formula; symmetry; case; functional; remark; result
ZrAlB4; #47; 1:1 superlattice; r2SCAN meta-GGA; -; mean bond length at the Al site for 12-fold coordination 2.454 angstrom
ZrAl2 (zirconium dialuminide); #191; ε_[1-100] = -1.5%, uniaxial; DFT (PBEsol); -; lowest Γ-point phonon frequency excluding acoustic modes (imaginary reported as negative) 140.4 cm^-1
ZnBr3; #5; with the lattice vectors of CdBr3; DFT (PBEsol); -; "nearest-neighbor distance averaged over all atoms 2.430 angstrom; ⟨d_NN⟩ (Zn site, 4-fold coordination) 2.417 angstrom"
LaCu2Al3; #191; -; HISS; -; theoretical E_gap 0.00 eV
V2In; #139; -; HISS; -; volume per atom 15.5 A^3/atom
Ba2CaTe3; #164; -; PET-OMat-S (machine-learned potential); -; "lowest Γ-point phonon frequency excluding acoustic modes (imaginary reported as negative) 53.59 cm^-1; isotropic average of the lattice thermal conductivity tensor at 300 K 2.616 W m-1 K-1; κ_lat ⊥ c at 300 K 2.522 W m-1 K-1; κ_L along the c axis at 300 K 2.804 W m-1 K-1; direction-averaged lattice contribution to the thermal conductivity at 300 K with every element isotopically pure 2.655 W m-1 K-1"
CsKPb2O3; C2; -; DFT (PBEsol); -; theoretical E_gap 1.67 eV
Hf3Zr3Rh4Cu2; I4/mmm; -; PET-MAD-S 1.6 (machine-learned potential); -; "aggregate shear-wave velocity V_S 1.564 km/s; Debye temperature derived from elastic moduli 203.7 K"
In4Al2P3Sb3; #156; -; MACE-MPA-0 (machine-learned potential); -; ΔE_f -0.18 eV/atom
β-silicon nitride; -; applied [0001]–[11-20] shear of +2.25%; vdW-DF3-opt2; -; "E(ε) − E(0) 1.619 meV/atom; shear stress τ 2.178 GPa"
PbSi3O8; #10; -; DFT-LDA; -; theoretical direct gap E_g,dir 1.544 eV
Y2C3N6; #12; biaxially strained by +2.4% in the (001) plane, cell otherwise fixed; DFT (PBEsol); -; static dielectric constant κ 12.1
BaSrSn2N4; I-4; -; r2SCAN meta-GGA; -; volume per atom 17.8 A^3/atom
Ga2SbP; #122; -; HSE06 hybrid DFT; -; theoretical direct gap E_g,dir 1.566 eV
Zr3Ni; #123; -; EAM (force field); -; "C44 65.38 GPa; Hill-averaged Poisson ratio 0.338; v_L (polycrystal) 4.746 km/s; aggregate shear-wave velocity V_S 2.350 km/s; Debye temperature derived from elastic moduli 292.7 K"
Ca2Au2AsSb; #156; -; r2SCAN meta-GGA; -; "C33 60.56 GPa; C44 23.92 GPa; Hill-averaged Poisson ratio 0.287; v_L (polycrystal) 3.524 km/s; aggregate shear-wave velocity V_S 1.927 km/s; Debye temperature derived from elastic moduli 222.1 K"
Mg2Y2CuAu3; #107; -; r2SCAN meta-GGA; -; density of states within about 0.2 eV of the Fermi energy 0.490 states/eV per atom
MgCdZnS3; #156; -; r2SCAN meta-GGA; -; harmonic mean of the directional hole effective masses 0.518 m_e
Cs2CaCd2Se4; #12; -; HSE06 hybrid DFT; -; theoretical E_gap 2.51 eV
Be2SeTe; #122; -; r2SCAN meta-GGA; -; volume per atom 19.8 A^3/atom
AgIrS2; R-3m; on the lattice of AuIrS2; r2SCAN meta-GGA; -; theoretical direct gap E_g,dir 1.461 eV
CdGaAsSe; R3m; -; DD-r²SCANH; -; theoretical direct gap E_g,dir 1.073 eV
Ba4ZnIn; #123; with the lattice vectors of Sr4ZnIn; r2SCAN meta-GGA; -; "density of states within about 0.2 eV of the Fermi energy 0.734 states/eV per atom; direction-averaged Drude plasma frequency 3.112 eV; ab-plane unscreened plasma frequency 3.645 eV; c-axis unscreened plasma energy 1.575 eV; directionally averaged resistivity–mean free path product 24.72 10⁻¹⁶ Ω m²; in-plane ρλ product 18.18 10⁻¹⁶ Ω m²"
TaNb2Se6H3; #8; -; DFT-LDA; doubtful; conduction-band effective mass 0.58 m_e